r2SCAN+rVV10 predicts that a bilayer of BiTeBr (Te-Bi-Br from the bottom) on BiTeBr (Br-Bi-Te from the bottom) with its upper layer shifted 1/6 of the cell's long diagonal from AcB BaC stacking (sites lettered from the bottom, anions in capitals, AcB CbA is at 1/3) (remark: not checked against measurements) has an energy relative to AcB CbA stacking of 56.47 meV per unit cell and a vertical distance between the nearest atomic planes of adjacent layers of 3.788 angstrom.
r2SCAN+rVV10 predicts that a bilayer of ZrSSe (S-Zr-Se from the bottom) on ZrSSe (Se-Zr-S from the bottom) midway between AcB CbA and AcB AcB stacking (sites lettered from the bottom, anions in capitals) (remark: not checked against measurements) has an energy relative to AcB CbA stacking of 2.27 meV per unit cell and a vertical distance between the nearest atomic planes of adjacent layers of 3.148 angstrom.